First-principles data

(110) RuAl with 4.0 F nm⁻² on its terrace, etch step *RuF3 + *F → RuF4(g) (the Ru is an adatom, and takes F from the terrace), lateral cell area of 1.00 nm² / rev-vdW-DF2//r2SCAN+rVV10 (remark: not checked against measurements; a structure isn't fully relaxed; its electronic state is in doubt; r2SCAN+rVV10's magnetism here may be an artefact) / reaction energy (to the adsorbed product in its lowest form found) 0.09 eV